Within PBE+D3, a (100)-oriented InGaAlAs3 surface (space group #44) (8.2 Å slab) (remark: doubtful: it includes the strain energy of another functional's geometry) is found to have a surface formation energy of 0.73 J m-2.
Ta2Nb2AsP3 (space group #8) was studied in DFT (PBEsol), where its N(E) within ~0.4 eV of E_F equals 0.214 states/eV per atom.
a (10-10)-oriented 3R-copper indium oxide surface (4.8 Å slab) was studied in DFT-LDA (remark: doubtful: it includes the strain energy of another functional's geometry), where its surface formation energy equals 1.69 J m-2.
a (11-20)-oriented HfTaC2 surface (space group #166) (9.7 Å slab) was studied in DFT (PBE), where its calculated E_g equals 0.00 eV.
Within DFT (PBE), a (100)-oriented SnGeO4 surface (space group #65) (9.8 Å slab) is found to have a valence band maximum below the vacuum level of 7.73 eV.
SiCO4 (space group #20) was studied in DFT (PBEsol), where its hole effective mass (harmonic mean over directions) equals 1.930 m₀.
A two-dimensional (2D) nanosheet of Bi2Te2Se (space group #160) (2-layer-thick film) was studied in DFT-LDA (remark: doubtful), where its valence band maximum below the vacuum level equals 4.84 eV.
Nb2CAs MAX phase was studied in r2SCAN meta-GGA, where its N(E) within ~0.4 eV of E_F equals 0.330 states/eV per atom.
The (11-20) surface of GeSi3C3Sn (space group P3m1) (8.3 Å film) was studied in DFT-LDA, where its conduction band minimum below the vacuum level equals 4.54 eV.
A neutral tellurium-site vacancy in KNaTe (space group #62) (24-site supercell) was studied in DFT (PBE), where its mean outward relaxation of the nearest neighbours around the defect equals -0.011 Å and its maximum host-atom displacement Δr_max equals 0.137 Å.
VTa2NbO8 (space group #35) was studied in CHGNet 0.3.0 (machine-learned potential), where its cell volume per atom equals 12.1 A^3/atom.
Within DFT (PBE), Al4N2SbP (space group #6) is found to have a N(E) within ~0.4 eV of E_F of 0.125 states/eV per atom.
The (11-20) surface plane of titanium aluminide (TiAl) (space group #187) (4.3 Å slab) was studied in DFT (PBEsol), where its mean nearest-neighbour (NN) spacing equals 2.701 Å, its slab thickness between the outermost nuclei equals 2.744 Å and its shortest interatomic distance equals 2.608 Å.
A two-dimensional (2D) nanosheet of Hf3SnSe8 (space group #164) (2-layer-thick film) was studied in r²SCAN+rVV10, where its work function equals 6.09 eV.
Within PET-OMat-S (machine-learned potential), the (10-10) surface of CV2 (space group P-3m1) (9.9 Å film) is found to have a surface formation energy of 3.16 J m-2.
Within DFT (PBE), a (100)-oriented Cu2TlSe2 surface (space group #139) (3.8 Å slab) is found to have a N(E) within ~0.2 eV of E_F of 0.359 states/eV per atom.
Within DFT (PBE), neutral interstitial copper in γ-aluminum hydride (48-site supercell) is found to have a maximum host-atom displacement Δr_max of 1.003 Å.
A zinc substitutional on boron in calcite-type gallium borate (1 in every 8 substituted) was studied in PBEsol+U, where its total magnetization of the cell equals 1 Bohr magnetons and its maximum atom-resolved spin moment equals 0.177 Bohr magnetons.
Within DFT (PBE), InGa2AlO6 (space group #8) is found to have a calculated largest spacing between adjacent energy levels near the Fermi level of 2.010 eV and a calculated HOMO-LUMO energy gap ΔE_HL of 2.010 eV.
Within DFT (PBEsol), CaZn2P2 (space group #2) (at a (10-10) biaxial strain of +1.5%) is found to have a calculated largest spacing between adjacent energy levels near the Fermi level of 0.549 eV and a calculated HOMO-LUMO energy gap ΔE_HL of 0.549 eV.
Within HSEsol, the (010) surface plane of aluminum niobate (AlNbO4) (space group #30) (11.5 Å slab) is found to have a conduction band minimum below the vacuum level of 3.94 eV.
A (100) slab of SrSnP (approximately 9 Å thick, indexed in the ordered unit cell, with Al on the outermost Sn sites) was studied in DFT (PBEsol), where its mean nearest-neighbour (NN) spacing equals 2.556 Å, its height difference Δz between the highest and lowest atoms equals 6.245 Å and its d_NN between a substituted site and the rest of the film equals 2.228 Å.
a (010)-oriented GeCSi6 surface (space group #8) (9.1 Å slab) was studied in DFT-LDA, where its work function equals 4.96 eV.
Neutral interstitial hydrogen in hexagonal close-packed osmium (36-site supercell) was studied in DFT (PBE), where its N(E) within ~0.4 eV of E_F equals 0.583 states/eV per atom.